DFT results

* NaSH (P2₁/m), gap: G0W0, wavelength: 589, thickness: 500: r2SCAN with independent particles and G0W0's gap spread in the absorption edge across light polarizations 0.94 eV, α(589 nm) 0.00 per μm, independent-particle electronic dielectric constant 2.94, constringence 37.3
* fresnoite (Ba₂TiSi₂O₈), gap: G0W0, wavelength: 589, thickness: 500: r2SCAN with independent particles and G0W0's gap spread in the absorption edge across light polarizations 0.41 eV, α(589 nm) 0.00 per μm, independent-particle electronic dielectric constant 2.87, constringence 68.4